DFT results

4H-SiC, interstitial Ta diffusion, path: the lowest for long-range travel within one plane, charge 0 | DFT-PBEsol (remark: a rival form or path lies close; not checked against measurements) | migration volume (positive if pressure raises the barrier): 3.5 Å³